Calculated properties

compound  symmetry  functional  modulus of rigidity (G) [GPa]  Young's modulus [GPa]
La3GaO6  Cmc21  r²SCAN  47  125
tetragonal HfCu4Si2  P4_2/mnm  r²SCAN  70  184